Formula & Symmetry & Case & Method & Remark & Result \\
\hline
cobalt aluminide (CoAl) & Pm-3m & V_Co–B complex, B neighbouring 8 Al and 6 Co, vacancy creation included, B from B2H6 precursor giving off H2, Co removed to its elemental phase & PBEsol on rescaled r²SCAN geometries & not checked against measurements; run without spin, though r2SCAN would give the crystal moments & E_sol (no ZPE) 3.03 eV; solution energy including r2SCAN zero-point energy 2.64 eV \\
amorphous Si42C10O64 cell representing H-free SiOC with 9 at.% C & - & one triplet O2 molecule, lowest-energy solute site in one amorphous cell, centred 3.08 Å from the nearest atom of the solute-free host, minimum solute–host separation r(O–O) = 3.02 Å & r²SCAN+rVV10 & not checked against measurements; the glass is a bond-switching model; the search can miss sites where the gas takes an electron or reacts & solution energy (relative to the free gas, negative if bound) -0.28 eV; solution-energy zero-point correction ΔE_ZPE 0.02 eV \\
low-density a-SiO2 & - & one CO2 molecule, most favorable site in one cell, center to nearest glass atom 2.93 Å before insertion, shortest contact after insertion 2.94 Å for C–O & rev-vdW-DF2 on r²SCAN+rVV10 geometries & not checked against measurements; the glass is a bond-switching model & solution energy (relative to the free gas, negative if bound) -0.36 eV \\
TiTaN2 & I4_1/amd & lithium on the titanium site (Li_Ti), chemically ordered alloy & PBEsol on r²SCAN geometries & not checked against measurements & Li impurity formation energy, referenced to bulk Li and bulk Ti 0.68 eV \\
molybdenum disilicide (MoSi2) & I4/mmm & aluminum on the silicon site (Al_Si), element-rich limits at μ_i = μ_i(pure element) or where a vacancy formation energy reaches zero, other compounds neglected & RPBE on r²SCAN geometries & not checked against measurements; may not be converged with the cell's size & Al impurity formation energy in the Mo-rich limit, referenced to bulk Al -0.65 eV; Al impurity formation energy in the Si-rich limit, referenced to bulk Al 0.04 eV \\
extra Al atom in organosilicate glass (SiCOH) with one methyl group to three Si & - & q = +1 e, Fermi level in mid-gap, arithmetic mean over the global-minimum sites of the cells & HSE06 on r²SCAN geometries & not checked against measurements; the glass is a bond-switching model & insertion energy relative to an isolated Al atom -2.86 eV \\
a-SiCN:H with 21 at.% H (modeled as Si46N32C26H28) & - & one N2 molecule, most favorable site in one cell, center to nearest glass atom 2.18 Å before insertion, shortest contact after insertion 2.21 Å for N–H & r²SCAN+rVV10 & not checked against measurements; the glass is a bond-switching model; for the intact gas, which may also react with the glass & solution energy (relative to the free gas, negative if bound) 0.17 eV; solution-energy zero-point correction ΔE_ZPE 0.04 eV \\
purple plague (AuAl2) & Fm-3m & V_Au–Cl complex, Cl coordinated by 8 Al, vacancy formation energy included, Cl referenced to Cl2 gas and removed Au to elemental Au & r2SCAN & not checked against measurements; it has a very soft mode at the vacancy, so its vibrations are rough & solution energy E_sol including zero-point energy 2.42 eV \\
extra K atom in amorphous SiO2 with one OH group per six Si & - & q = +1 e, Fermi level in mid-gap, arithmetic mean over the global-minimum sites of the cells & PBEsol on r²SCAN geometries & not checked against measurements; the glass is a bond-switching model & solution energy with respect to elemental bulk K -2.50 eV; insertion energy relative to an isolated K atom -3.43 eV \\
TiAl & P4/mmm & interstitial P, most stable site, P next to 4 Ti and 2 Al, P taken from P2 gas & r²SCAN+rVV10 on rescaled r²SCAN geometries & not checked against measurements; run without spin, though r2SCAN would give the crystal moments & E_sol (no ZPE) -0.18 eV; solution energy including r2SCAN zero-point energy -0.13 eV \\
NiAl & Pm-3m & Rh on Al's site, rich limits set by the pure elements or spontaneous vacancies, ignoring other compounds & PBEsol on r²SCAN geometries & not checked against measurements & Rh impurity formation energy in the Ni-rich limit, referenced to bulk Rh -0.12 eV; Rh impurity formation energy in the Al-rich limit, referenced to bulk Rh 0.99 eV \\
nickel monosilicide (NiSi) & Pnma & manganese on the silicon site (Mn_Si), element-rich limits at μ_i = μ_i(pure element) or where a vacancy formation energy reaches zero, other compounds neglected & RPBE on r²SCAN geometries & not checked against measurements & Mn impurity formation energy in the Ni-rich limit, referenced to bulk Mn 0.14 eV; Mn impurity formation energy in the Si-rich limit, referenced to bulk Mn 1.06 eV \\
molybdenum (Mo) & Im-3m & vacancy-trapped phosphorus, P neighboring 14 Mo, incl. vacancy formation, μ_P from PH3 with H2 as product & PBEsol on rescaled r²SCAN geometries & not checked against measurements & E_sol (no ZPE) -0.40 eV; solution energy including r2SCAN zero-point energy -0.60 eV \\
ditantalum nitride (Ta2N) & P-31m & tin on the tantalum site (Sn_Ta), element-rich limits at μ_i = μ_i(pure element) or where a vacancy formation energy reaches zero, other compounds neglected & PBEsol on r²SCAN geometries & not checked against measurements & Sn impurity formation energy in the Ta-rich limit, referenced to bulk Sn 3.59 eV; Sn impurity formation energy in the N-rich limit, referenced to bulk Sn 2.01 eV \\
organosilica glass (SiCOH) with equimolar CH3 and Si (model composition Si22C22O33H66) & - & one CH4 molecule, lowest-energy solute site in one amorphous cell, centred 2.1 Å from the nearest atom of the solute-free host, minimum solute–host separation r(H–H) = 2.43 Å & r²SCAN+rVV10 & not checked against measurements; the glass is a bond-switching model & solution energy (relative to the free gas, negative if bound) -0.24 eV; solution-energy zero-point correction ΔE_ZPE 0.05 eV \\
Sr_i in a-SiN:H ([H] = 20 at.%) & - & defect charge 0, energetically preferred site of each cell, arithmetic mean over cells & PBEsol on r²SCAN geometries & not checked against measurements; the glass is a bond-switching model; the guest binds to a flaw of the glass in some cells & solution energy with respect to elemental bulk Sr -2.27 eV; insertion energy relative to an isolated Sr atom -4.09 eV \\